r2SCAN+rVV10 gives AgSnAsSe₃ (P2₁/m) a main component Vzz of the EFG tensor at Ag of -4.77 ×10²¹ V/m², an EFG asymmetry parameter η at the Ag site of 0.37, a main component Vzz of the EFG tensor at Sn of 9.86 ×10²¹ V/m², an EFG asymmetry parameter η at the Sn site of 0.21, a main component Vzz of the EFG tensor at As of -7.36 ×10²¹ V/m² and an EFG asymmetry parameter η at the As site of 0.21.

DFT (r2SCAN) predicts that NbW₅Mo₄ (P4/mmm) has a ΔEf of 0.0 eV atom⁻¹.